Relaxed structures from a DFT study of interstitial H at the Ga core of the 30° Shockley partial in GaSb (F-43m)

They can include metastable forms and reference structures, such as a clean host or a free molecule. Learned potentials proposed many of the starting structures, and made any amorphous part.

The defect in the perfect supercell (Ga288HSb288, net moment 1 μB), relaxed in r2SCAN:
577
Lattice="22.5373 -21.2484 0 22.5373 21.2484 0 0 0 17.3492" pbc="T T T"
Sb 22.536 -18.593 0
Ga 25.04 -17.707 0
Sb 17.526 -15.052 0.001
Sb 25.039 -15.051 0.001
Ga 20.029 -14.167 0.001
Ga 27.543 -14.166 0.001
Sb 12.518 -11.51 0
Sb 20.025 -11.511 0.002
Sb 27.541 -11.51 0.002
Ga 15.022 -10.624 0
Ga 22.526 -10.623 0.004
Ga 30.044 -10.62 0.012
Sb 15.023 -7.968 0
Sb 22.532 -7.968 0.002
Sb 30.045 -7.964 0
Ga 10.017 -7.083 0
Ga 17.526 -7.083 0
Ga 25.035 -7.082 0.002
Ga 32.551 -7.086 0.001
Sb 10.017 -4.426 0
Sb 17.528 -4.428 0
Sb 25.039 -4.426 0.001
Sb 32.553 -4.43 0
Sb 40.066 -4.428 0
Ga 5.009 -3.542 0.001
Ga 12.521 -3.542 -0.001
Ga 20.032 -3.542 -0.001
Ga 27.54 -3.533 0.005
Ga 35.057 -3.544 -0.001
Sb 5.008 -0.886 0.001
Sb 12.522 -0.886 -0.001
Sb 20.033 -0.886 -0.001
Sb 27.543 -0.88 0.002
Sb 35.057 -0.888 0
Sb 42.57 -0.886 0
Ga -0.001 0 0
Ga 7.512 -0.001 0.001
Ga 15.027 -0.003 0.001
Ga 22.537 0 -0.001
Ga 30.05 -0.003 -0.001
Ga 37.561 -0.002 0
Sb 7.513 2.655 0.001
Sb 15.028 2.652 0.002
Sb 22.538 2.655 -0.001
Sb 30.05 2.654 0
Sb 37.56 2.654 0
Ga 10.019 3.536 0.003
Ga 17.532 3.54 0
Ga 25.042 3.542 -0.002
Ga 32.553 3.54 0
Ga 40.064 3.54 0.001
Sb 10.021 6.19 0.006
Sb 17.533 6.196 0.001
Sb 25.043 6.198 -0.001
Sb 32.553 6.196 0
Ga 12.523 7.081 0.001
Ga 20.037 7.082 0.001
Ga 27.547 7.082 0
Ga 35.056 7.082 0
Sb 12.524 9.736 0
Sb 20.04 9.738 0.003
Sb 27.548 9.738 0
Ga 15.028 10.623 0.001
Ga 22.543 10.624 0.002
Ga 30.051 10.624 0
Sb 15.027 13.279 0.001
Sb 22.541 13.28 0.001
Sb 30.05 13.28 0
Ga 17.531 14.165 0
Ga 25.044 14.166 0.001
Sb 25.043 16.821 0.001
Ga 20.033 17.706 0
Ga 21.283 -17.708 2.169
Sb 21.282 -15.052 2.169
Sb 28.797 -15.052 2.169
Ga 16.274 -14.166 2.169
Ga 23.786 -14.165 2.169
Sb 16.271 -11.511 2.169
Sb 23.784 -11.51 2.169
Sb 31.303 -11.509 2.169
Ga 11.268 -10.624 2.169
Ga 18.773 -10.624 2.169
Ga 26.288 -10.623 2.169
Sb 11.268 -7.968 2.169
Sb 18.776 -7.969 2.169
Sb 26.29 -7.967 2.169
Sb 33.806 -7.97 2.169
Ga 13.771 -7.083 2.169
Ga 21.279 -7.082 2.169
Ga 28.795 -7.082 2.169
Ga 36.31 -7.084 2.169
Sb 6.261 -4.427 2.169
Sb 13.772 -4.427 2.169
Sb 21.282 -4.426 2.169
Sb 28.795 -4.425 2.169
Sb 36.31 -4.428 2.169
Ga 8.765 -3.542 2.169
Ga 16.277 -3.544 2.169
Ga 23.786 -3.54 2.169
Ga 31.301 -3.544 2.169
Ga 38.814 -3.543 2.169
Sb 1.252 -0.886 2.169
Sb 8.765 -0.887 2.169
Sb 16.279 -0.889 2.169
Sb 23.788 -0.884 2.169
Sb 31.301 -0.888 2.169
Sb 38.813 -0.887 2.169
Ga 3.756 0 2.169
Ga 11.271 -0.005 2.169
Ga 18.782 -0.001 2.169
Ga 26.29 0.007 2.169
Ga 33.805 -0.002 2.169
Ga 41.317 -0.001 2.169
Sb 11.273 2.649 2.169
Sb 3.756 2.656 2.169
Sb 18.784 2.654 2.169
Sb 26.293 2.66 2.169
Sb 33.805 2.654 2.169
Sb 41.317 2.655 2.169
Ga 6.26 3.541 2.169
Ga 13.775 3.539 2.169
Ga 21.288 3.54 2.169
Ga 28.799 3.54 2.169
Ga 36.308 3.54 2.169
Sb 13.777 6.195 2.169
Sb 21.289 6.196 2.169
Sb 28.799 6.196 2.169
Sb 36.308 6.196 2.169
Ga 8.764 7.083 2.169
Ga 16.281 7.081 2.169
Ga 23.792 7.082 2.169
Ga 31.302 7.082 2.169
Sb 16.281 9.737 2.169
Sb 23.795 9.738 2.169
Sb 31.302 9.738 2.169
Ga 11.271 10.623 2.169
Ga 18.784 10.624 2.169
Ga 26.298 10.624 2.169
Sb 18.783 13.28 2.169
Sb 26.296 13.279 2.169
Ga 21.287 14.165 2.169
Ga 28.799 14.165 2.169
Sb 21.286 16.821 2.169
Ga 23.79 17.707 2.169
Sb 22.536 -18.593 4.337
Ga 25.04 -17.707 4.337
Sb 17.526 -15.052 4.337
Sb 25.039 -15.051 4.337
Ga 20.029 -14.167 4.337
Ga 27.543 -14.166 4.336
Sb 12.519 -11.51 4.338
Sb 20.025 -11.511 4.336
Sb 27.541 -11.51 4.335
Ga 15.022 -10.624 4.338
Ga 22.526 -10.623 4.333
Ga 30.044 -10.62 4.325
Sb 15.023 -7.968 4.338
Sb 22.532 -7.968 4.336
Sb 30.045 -7.964 4.337
Ga 10.017 -7.083 4.338
Ga 17.526 -7.083 4.338
Ga 25.035 -7.082 4.335
Ga 32.551 -7.086 4.336
Sb 10.017 -4.427 4.338
Sb 17.528 -4.428 4.338
Sb 25.038 -4.426 4.336
Sb 32.553 -4.43 4.338
Sb 40.066 -4.428 4.338
Ga 5.009 -3.542 4.337
Ga 12.521 -3.542 4.339
Ga 20.032 -3.542 4.338
Ga 27.54 -3.533 4.332
Ga 35.057 -3.544 4.338
Sb 5.008 -0.886 4.337
Sb 12.522 -0.886 4.339
Sb 20.033 -0.886 4.338
Sb 27.543 -0.88 4.335
Sb 35.057 -0.888 4.338
Sb 42.57 -0.886 4.338
Ga -0.001 0 4.337
Ga 7.512 -0.001 4.337
Ga 15.027 -0.003 4.337
Ga 22.537 0 4.338
Ga 30.05 -0.003 4.338
Ga 37.561 -0.002 4.337
Sb 7.513 2.655 4.337
Sb 15.028 2.652 4.336
Sb 22.538 2.655 4.338
Sb 30.05 2.654 4.338
Sb 37.56 2.654 4.337
Ga 10.019 3.536 4.334
Ga 17.532 3.54 4.337
Ga 25.042 3.542 4.339
Ga 32.553 3.54 4.337
Ga 40.064 3.54 4.337
Sb 10.021 6.19 4.331
Sb 17.533 6.196 4.337
Sb 25.043 6.198 4.338
Sb 32.553 6.196 4.338
Ga 12.523 7.081 4.336
Ga 20.037 7.082 4.337
Ga 27.547 7.082 4.338
Ga 35.056 7.082 4.338
Sb 12.524 9.736 4.337
Sb 20.04 9.738 4.335
Sb 27.548 9.738 4.338
Ga 15.028 10.623 4.336
Ga 22.543 10.624 4.336
Ga 30.051 10.624 4.338
Sb 15.027 13.279 4.337
Sb 22.541 13.28 4.337
Sb 30.05 13.28 4.338
Ga 17.531 14.165 4.337
Ga 25.044 14.166 4.337
Sb 25.043 16.821 4.337
Ga 20.033 17.706 4.337
Ga 21.283 -17.708 6.506
Sb 21.281 -15.052 6.505
Sb 28.796 -15.053 6.504
Ga 16.274 -14.166 6.506
Ga 23.784 -14.166 6.504
Sb 16.274 -11.51 6.506
Sb 23.775 -11.509 6.501
Sb 31.307 -11.527 6.473
Ga 11.268 -10.625 6.507
Ga 18.777 -10.625 6.506
Ga 26.275 -10.62 6.494
Sb 11.268 -7.969 6.507
Sb 18.779 -7.969 6.506
Sb 26.29 -7.965 6.501
Sb 33.807 -7.969 6.505
Ga 13.772 -7.083 6.507
Ga 21.282 -7.083 6.506
Ga 28.791 -7.063 6.499
Ga 36.313 -7.086 6.507
Sb 6.261 -4.426 6.506
Sb 13.773 -4.427 6.507
Sb 21.285 -4.428 6.506
Sb 28.791 -4.414 6.498
Sb 36.31 -4.43 6.506
Ga 8.765 -3.54 6.507
Ga 16.277 -3.542 6.507
Ga 23.789 -3.542 6.507
Ga 31.302 -3.546 6.508
Ga 38.814 -3.543 6.506
Sb 1.252 -0.886 6.506
Sb 8.765 -0.883 6.507
Sb 16.278 -0.887 6.507
Sb 23.789 -0.886 6.507
Sb 31.302 -0.89 6.507
Sb 38.813 -0.887 6.506
Ga 3.756 0 6.505
Ga 11.269 0.002 6.507
Ga 18.782 -0.001 6.507
Ga 26.294 -0.001 6.508
Ga 33.805 -0.001 6.506
Ga 41.317 -0.001 6.506
Sb 3.755 2.655 6.506
Sb 11.269 2.66 6.507
Sb 18.783 2.655 6.506
Sb 26.294 2.655 6.507
Sb 33.805 2.654 6.506
Sb 41.316 2.655 6.506
Ga 6.259 3.541 6.504
Ga 13.776 3.536 6.503
Ga 21.287 3.541 6.506
Ga 28.798 3.539 6.507
Ga 36.309 3.54 6.506
Sb 13.78 6.19 6.5
Sb 21.288 6.197 6.506
Sb 28.798 6.196 6.507
Sb 36.308 6.196 6.506
Ga 8.767 7.069 6.496
Ga 16.282 7.082 6.505
Ga 23.791 7.083 6.507
Ga 31.302 7.082 6.507
Sb 16.29 9.738 6.499
Sb 23.792 9.739 6.506
Sb 31.302 9.738 6.507
Ga 11.271 10.626 6.505
Ga 18.792 10.625 6.503
Ga 26.296 10.624 6.506
Sb 18.786 13.28 6.504
Sb 26.295 13.28 6.506
Ga 21.289 14.166 6.505
Ga 28.799 14.166 6.506
Sb 21.287 16.822 6.506
Ga 23.791 17.707 6.506
Ga 29.992 -10.629 8.58
Sb 30.034 -7.971 8.65
Sb 22.533 -18.595 8.675
Ga 25.037 -17.712 8.674
Sb 17.526 -15.053 8.675
Sb 25.031 -15.058 8.674
Ga 20.03 -14.167 8.674
Ga 27.533 -14.179 8.672
Sb 12.519 -11.511 8.675
Sb 20.029 -11.511 8.675
Sb 27.509 -11.527 8.661
Ga 15.023 -10.625 8.675
Ga 22.532 -10.625 8.675
Sb 15.024 -7.969 8.675
Sb 22.535 -7.969 8.675
Ga 10.016 -7.082 8.675
Ga 17.528 -7.084 8.675
Ga 25.039 -7.085 8.672
Ga 32.55 -7.105 8.681
Sb 10.017 -4.426 8.675
Sb 17.529 -4.428 8.675
Sb 25.041 -4.429 8.675
Sb 32.552 -4.442 8.676
Sb 40.069 -4.427 8.674
Ga 5.009 -3.54 8.675
Ga 12.52 -3.54 8.675
Ga 20.033 -3.542 8.675
Ga 27.546 -3.545 8.677
Ga 35.055 -3.547 8.675
Sb 5.009 -0.883 8.675
Sb 12.521 -0.884 8.675
Sb 20.034 -0.886 8.675
Sb 27.546 -0.889 8.677
Sb 35.056 -0.89 8.674
Sb 42.57 -0.886 8.675
Ga -0.001 -0.002 8.675
Ga 7.513 0.004 8.675
Ga 15.026 -0.001 8.675
Ga 22.538 -0.001 8.675
Ga 30.05 -0.004 8.675
Ga 37.56 -0.003 8.675
Sb 7.513 2.663 8.675
Sb 15.027 2.654 8.675
Sb 22.538 2.655 8.675
Sb 30.05 2.652 8.675
Sb 37.56 2.654 8.675
Ga 17.531 3.541 8.675
Ga 25.042 3.541 8.675
Ga 32.553 3.539 8.675
Ga 40.064 3.54 8.675
Ga 10.015 3.551 8.678
Sb 10.016 6.216 8.678
Sb 17.532 6.197 8.674
Sb 25.043 6.197 8.675
Sb 32.553 6.195 8.675
Ga 12.53 7.069 8.667
Ga 20.036 7.083 8.675
Ga 27.547 7.082 8.675
Ga 35.057 7.081 8.675
Sb 12.553 9.721 8.651
Sb 20.038 9.739 8.674
Sb 27.547 9.738 8.675
Ga 15.047 10.627 8.668
Ga 22.541 10.625 8.675
Ga 30.05 10.624 8.675
Sb 15.031 13.283 8.676
Sb 22.54 13.281 8.675
Sb 30.05 13.28 8.675
Ga 17.534 14.166 8.673
Ga 25.044 14.166 8.675
Sb 25.043 16.823 8.675
Ga 20.035 17.707 8.674
Ga 21.284 -17.707 10.844
Sb 21.282 -15.052 10.844
Sb 28.8 -15.031 10.843
Ga 16.275 -14.167 10.844
Ga 23.785 -14.166 10.843
Sb 16.274 -11.511 10.844
Sb 23.786 -11.511 10.844
Sb 31.303 -11.198 10.843
Ga 11.268 -10.625 10.844
Ga 18.777 -10.625 10.844
Ga 26.289 -10.622 10.843
H 31.306 -9.384 10.843
Sb 11.268 -7.969 10.844
Sb 18.779 -7.969 10.844
Sb 26.291 -7.968 10.843
Sb 33.836 -7.972 10.843
Ga 13.772 -7.083 10.844
Ga 21.283 -7.083 10.843
Ga 28.803 -7.104 10.843
Ga 36.321 -7.065 10.843
Sb 6.261 -4.426 10.844
Sb 13.773 -4.427 10.844
Sb 21.285 -4.428 10.843
Sb 28.799 -4.441 10.843
Sb 36.32 -4.415 10.843
Ga 31.301 -3.551 10.843
Ga 8.765 -3.54 10.844
Ga 16.277 -3.542 10.844
Ga 23.789 -3.543 10.843
Ga 38.822 -3.535 10.843
Sb 1.253 -0.884 10.843
Sb 8.765 -0.883 10.844
Sb 16.278 -0.887 10.844
Sb 23.79 -0.887 10.843
Sb 31.301 -0.893 10.843
Sb 38.817 -0.881 10.843
Ga 3.757 0.003 10.843
Ga 11.268 0.003 10.843
Ga 18.782 0 10.843
Ga 26.293 0 10.843
Ga 33.804 -0.004 10.843
Ga 41.32 0.002 10.843
Sb 3.757 2.66 10.843
Sb 11.269 2.662 10.843
Sb 18.782 2.655 10.843
Sb 26.294 2.655 10.843
Sb 33.805 2.652 10.844
Sb 41.317 2.657 10.844
Ga 13.776 3.54 10.843
Ga 21.286 3.541 10.843
Ga 28.798 3.539 10.843
Ga 36.308 3.539 10.844
Ga 6.263 3.552 10.843
Sb 13.777 6.195 10.843
Sb 21.287 6.197 10.843
Sb 28.798 6.196 10.844
Sb 36.308 6.195 10.844
Ga 8.765 7.141 10.843
Ga 16.281 7.082 10.843
Ga 23.791 7.083 10.843
Ga 31.302 7.082 10.844
Sb 16.284 9.738 10.843
Sb 23.792 9.739 10.844
Sb 31.302 9.738 10.844
Ga 11.383 10.619 10.843
Ga 18.787 10.625 10.843
Ga 26.296 10.624 10.844
Sb 18.784 13.281 10.843
Sb 26.295 13.28 10.844
Ga 21.288 14.167 10.843
Ga 28.799 14.166 10.844
Sb 21.287 16.822 10.843
Ga 23.791 17.708 10.843
Sb 22.533 -18.595 13.012
Ga 25.037 -17.712 13.013
Sb 17.526 -15.053 13.013
Sb 25.031 -15.058 13.013
Ga 20.03 -14.167 13.013
Ga 27.533 -14.179 13.015
Sb 12.519 -11.511 13.012
Sb 20.029 -11.511 13.012
Sb 27.509 -11.527 13.026
Ga 15.023 -10.625 13.012
Ga 22.532 -10.625 13.012
Sb 15.024 -7.969 13.012
Sb 22.535 -7.969 13.012
Sb 30.034 -7.971 13.037
Ga 10.016 -7.082 13.012
Ga 17.527 -7.084 13.012
Ga 25.039 -7.085 13.014
Ga 32.55 -7.105 13.006
Sb 10.017 -4.426 13.012
Sb 17.529 -4.428 13.012
Sb 25.041 -4.429 13.012
Sb 32.552 -4.442 13.01
Sb 40.069 -4.427 13.012
Ga 5.009 -3.54 13.012
Ga 12.52 -3.54 13.012
Ga 20.033 -3.542 13.012
Ga 27.546 -3.545 13.009
Ga 35.055 -3.547 13.011
Sb 5.009 -0.883 13.012
Sb 12.521 -0.884 13.011
Sb 20.034 -0.886 13.012
Sb 27.545 -0.889 13.01
Sb 35.056 -0.89 13.013
Sb 42.57 -0.886 13.012
Ga -0.001 -0.002 13.012
Ga 7.513 0.004 13.011
Ga 15.026 -0.001 13.012
Ga 22.538 -0.001 13.012
Ga 30.05 -0.004 13.011
Ga 37.56 -0.003 13.012
Sb 7.513 2.663 13.012
Sb 15.027 2.654 13.012
Sb 22.538 2.655 13.012
Sb 30.05 2.652 13.012
Sb 37.56 2.654 13.012
Ga 17.531 3.541 13.012
Ga 25.042 3.541 13.012
Ga 32.553 3.539 13.012
Ga 40.064 3.54 13.012
Ga 10.015 3.551 13.009
Sb 10.016 6.216 13.008
Sb 17.532 6.197 13.012
Sb 25.043 6.197 13.012
Sb 32.553 6.195 13.012
Ga 12.53 7.069 13.02
Ga 20.036 7.083 13.012
Ga 27.547 7.082 13.012
Ga 35.057 7.081 13.012
Sb 12.553 9.721 13.035
Sb 20.038 9.739 13.012
Sb 27.547 9.738 13.012
Ga 15.047 10.627 13.019
Ga 22.541 10.625 13.012
Ga 30.05 10.624 13.012
Sb 15.031 13.283 13.011
Sb 22.54 13.281 13.012
Sb 30.05 13.28 13.012
Ga 17.534 14.166 13.014
Ga 25.044 14.166 13.012
Sb 25.043 16.823 13.012
Ga 20.035 17.707 13.013
Ga 29.993 -10.629 13.106
Ga 21.283 -17.708 15.181
Sb 21.281 -15.052 15.182
Sb 28.796 -15.053 15.183
Ga 16.274 -14.166 15.181
Ga 23.785 -14.166 15.183
Sb 16.274 -11.51 15.181
Sb 23.775 -11.509 15.186
Sb 31.307 -11.527 15.213
Ga 11.268 -10.625 15.18
Ga 18.777 -10.625 15.181
Ga 26.275 -10.62 15.193
Sb 11.268 -7.969 15.18
Sb 18.779 -7.969 15.181
Sb 26.29 -7.965 15.185
Sb 33.807 -7.968 15.181
Ga 13.771 -7.083 15.18
Ga 21.282 -7.083 15.181
Ga 28.791 -7.063 15.187
Ga 36.313 -7.086 15.18
Sb 6.261 -4.426 15.181
Sb 13.772 -4.427 15.18
Sb 21.285 -4.428 15.18
Sb 28.792 -4.414 15.188
Sb 36.31 -4.43 15.18
Ga 8.765 -3.54 15.18
Ga 16.277 -3.542 15.18
Ga 23.789 -3.542 15.18
Ga 31.302 -3.546 15.178
Ga 38.814 -3.543 15.18
Sb 1.252 -0.886 15.181
Sb 8.765 -0.883 15.18
Sb 16.278 -0.887 15.18
Sb 23.789 -0.886 15.18
Sb 31.302 -0.89 15.18
Sb 38.813 -0.887 15.181
Ga 3.756 0 15.181
Ga 11.269 0.002 15.179
Ga 18.782 -0.001 15.18
Ga 26.294 -0.001 15.179
Ga 33.805 -0.001 15.181
Ga 41.317 -0.001 15.181
Sb 3.755 2.655 15.181
Sb 11.269 2.66 15.179
Sb 18.783 2.655 15.18
Sb 26.294 2.655 15.179
Sb 33.805 2.654 15.181
Sb 41.316 2.655 15.181
Ga 6.259 3.541 15.183
Ga 13.777 3.536 15.184
Ga 21.287 3.541 15.18
Ga 28.798 3.539 15.18
Ga 36.309 3.54 15.181
Sb 13.78 6.189 15.187
Sb 21.288 6.197 15.18
Sb 28.798 6.196 15.18
Sb 36.308 6.196 15.181
Ga 8.767 7.069 15.19
Ga 16.282 7.082 15.182
Ga 23.791 7.083 15.18
Ga 31.302 7.082 15.18
Sb 16.291 9.739 15.187
Sb 23.792 9.739 15.181
Sb 31.302 9.738 15.18
Ga 11.271 10.626 15.182
Ga 18.792 10.625 15.184
Ga 26.296 10.624 15.181
Sb 18.786 13.28 15.182
Sb 26.295 13.28 15.181
Ga 21.289 14.166 15.182
Ga 28.799 14.166 15.181
Sb 21.287 16.822 15.181
Ga 23.791 17.707 15.181
